Calculated properties

An ordered monolayer of the carboxylic acid C13H26O2 (R-COOH → RCOO* + H*, R = dodecyl, H* on a surface anion) on bare rutile SnO2(110) (3.11 molecules per nm², 2 per cell) was studied in optB88-vdW on rev-vdW-DF2 geometries (remark: this kind of calculation missed its lab check; sensitive to the slab's thickness; such changes were mostly too negative), where its change in work function on coating (the step in the vacuum level, with no band bending) equals -1.74 eV.